Computed values

- CsIBr2 in R-3m, (11-20) surface, 6.4 Å film: DFT (PBEsol) ionization energy 6.15 eV
- cubic potassium strontium rhodium hydride KSrRhH$_6$ in F-43m, $\mathrm{H_{i}}^{0}$, 36 atoms per supercell: MS2 calculated widest gap near the Fermi level 1.678 eV, calculated gap between filled and empty levels 0.138 eV
- trigonal hafnium zirconium boride HfZr$_2$B$_6$ in P-31m, $\mathrm{V_{Zr}}^{0}$, 27 atoms per supercell: r2SCAN meta-GGA mean outward shift of the defect site's first shell of neighbours -0.004 Å, largest shift of a host atom 0.025 Å
- monoclinic intermetallic BaCaZn(010) surface in C2/m, film 4.4 angstroms in thickness: HSE06 hybrid DFT work function 2.46 eV
- tetragonal ordered NbW$_{0.5}$Mo$_{0.5}$(110) surface in P4/mmm, film 4.5 angstroms in thickness: BEEF-vdW (remark: doubtful: it includes the strain energy of another functional's geometry) surface energy 2.80 J/m2
- monoclinic tin germanide Sn$_3$Ge$_4$ in C2/m: r2SCAN meta-GGA volume 27.9 Å³/atom
- AgGaTe2 in P21/c, (010) surface, 8.2 Å film: BEEF-vdW ionization energy 5.41 eV
- MgCd2Cl6 in C2/m, sheet, 3 layers: HSE06+D3 calculated smallest direct gap 5.359 eV
- monoclinic hafnium manganese oxide HfMnO$_4$ in P2/c, $\mathrm{V_{Mn}}^{0}$, 24 atoms per supercell: r2SCAN meta-GGA (remark: not the ground state; doubtful) calculated widest gap near the Fermi level 0.851 eV, calculated gap between filled and empty levels 0.000 eV
- orthorhombic ordered K$_{0.2}$Na$_{0.8}$I(100) surface in Immm, film 9.2 angstroms in thickness: DFT (PBEsol) ionization energy 5.58 eV
- MgZn5SSe5 in Pm, P substituting for Se (site 5 of 5), 1 in 10: DFT (PBEsol) (remark: doubtful) net spin moment of the cell 0.284 μB, largest spin moment on one atom 0.061 μB
- tetragonal Ca$_8$As$_5$S in I-4, $\mathrm{Sn_{As}}$ (site 2 of 2), 1/10 substitution: r2SCAN+SOC density of states within about 0.4 eV of the Fermi level 0.120 states/eV per atom
- rhombohedral AlGa$_3$N$_3$P in R3m, $\mathrm{O_{N}}$, 1/12 substitution: HISS calculated gap between filled and empty levels 0.522 eV, largest spin moment on one atom 0.062 μB
- tetragonal intermetallic AgCu$_3$Zn$_4$ in P4/mmm, $\mathrm{Au_{Cu}}$ (site 3 of 3), 1/12 substitution: r2SCAN+D3(BJ)-ATM density of states within about 0.4 eV of the Fermi level 0.242 states/eV per atom
- tetragonal intermetallic TaMo$_4$ in I4/mmm, $\mathrm{Nb_{Mo}}$ (8-fold site), 1/20 substitution: HSE06 hybrid DFT (remark: doubtful: the average over energy may be far from the value at the Fermi level itself, and can even change the other way) density of states within about 0.4 eV of the Fermi level 0.338 states/eV per atom
- CuBC4N4 in P-43m, Br substituting for N, 1 in 16: HSE06 hybrid DFT substitution energy 3.47 eV